{"compound": "LaFe2Ge2 (lanthanum iron germanide)", "space_group": "I4/mmm", "method": "r²SCAN+rVV10", "principal component of the electric field gradient at the lanthanum nucleus [10²¹ V/m²]": -2.73, "ηQ(La)": 0.00, "position of the highest-frequency ¹³⁹La NQR line [MHz]": 2.92}
{"compound": "LaTe2 (lanthanum telluride)", "space_group": "P4/nmm", "system": "element: La", "method": "r²SCAN+rVV10", "principal component of the electric field gradient at the lanthanum nucleus [10²¹ V/m²]": -2.07, "ηQ(La)": 0.00, "lanthanum-139 nuclear quadrupole coupling constant [MHz]": 10.31, "position of the highest-frequency ¹³⁹La NQR line [MHz]": 2.21}
{"compound": "La6SnSb (lanthanum tin antimonide)", "space_group": "Fm-3m", "system": "element: La", "method": "PBE", "principal component of the electric field gradient at the lanthanum nucleus [10²¹ V/m²]": 10.31, "ηQ(La)": 0.38, "lanthanum-139 nuclear quadrupole coupling constant [MHz]": 51.33, "position of the highest-frequency ¹³⁹La NQR line [MHz]": 10.84}